- monoclinic ordered La4SbTe2Se0.5S0.5 (C2/m): r2SCAN N(E) within ~0.4 eV of E_F 0.529 states/eV per atom, mixing enthalpy with respect to P2/m La4SbTe2Se and P2/m La4SbTe2S 0.532 meV atom⁻¹
- orthorhombic Cd2 Mg1 S2 Se1 (Imm2), (100) face, 6.2 Å film: HSE06 ionization potential 6.52 eV
- tetragonal ordered GaAs0.8Sb0.2 (I-4), Cd-on-Ga substitution (Cd_Ga) (next to 4 As), 1 in 20: r2SCAN computed maximum bandgap in the neighbourhood of the Fermi energy 0.744 eV, computed energy of the lowest unoccupied state relative to the highest occupied state 0.000 eV
- triclinic Ni2 Se1 Te2 (P-1), (001) face, 14.9 Å film: HSE06 computed energy band gap 0.00 eV
- delafossite CuAlO2 (R-3m), (11-20) face, 10.0 Å film: PBEsol ionization potential 4.67 eV
- γ-Nb4N3 (I4/mmm), Ca substituting for Nb (5-fold site), 1 in 20: HSE06 substitution energy E_sub 0.76 eV
- MgZr2Ti (P4/mmm): PBEsol+DMFT max. long-lived d moment (PM state) 0.081 μ_B, instantaneous d-shell moment (maximum over sites) 1.626 μ_B, ratio of the quasiparticle effective mass to the band mass 1.035
- monoclinic Ag1 Cr1 Sr1 Te3 (P2_1/m), (001) face, 9.4 Å film: PBEsol+U largest single-site spin moment (m_max) 3.877 μ_B
- L12 TaRh3, Ag-on-Ta substitution (Ag_Ta), 1 in 8: PBEsol substitution energy E_sub 3.64 eV
- InGaSTe (P-6m2), As substituting for Te, 1 in 8: LDA (remark: doubtful: it includes the strain energy of another functional's geometry) substitution energy E_sub 0.63 eV
- orthorhombic Al5 P1 Ru6 (Immm), neutral vacancy on the Ru sublattice (V_Ru) (next to 7 Al, 1 P and 6 Ru), 24-atom cell, from the pure elements: PET-OMat-S (machine-learned potential) formation energy 1.73 eV
- trigonal Hf1 S6 Zr2 (P-31m): rev-vdW-DF2 atomic volume 22.2 Å³ per atom
- orthorhombic Ag1 Cd2 Ga1 S4 (Pmn2_1), Co-on-Ga substitution (Co_Ga), 1 in 4: HSE06 unit-cell parameter a 8.176 angstrom, cell parameter along the b axis 6.951 angstrom, lattice parameter c 6.635 angstrom, average nearest-neighbor distance at the 4-coordinate dopant site 2.252 angstrom, relative change in volume per atom -0.434 %
- CsSrBiBr6 (P312), neutral Br vacancy, 27-atom cell, from the pure elements: r²SCAN+D4 formation energy 2.92 eV
- orthorhombic Au5 Ta1 (Amm2), (010) face, 4.2 Å film: PBEsol N(E) within ~0.2 eV of E_F 0.578 states/eV per atom
- TaNb4Mn5 (P4/mmm): PET-OMat-S (machine-learned potential) B_0 212 GPa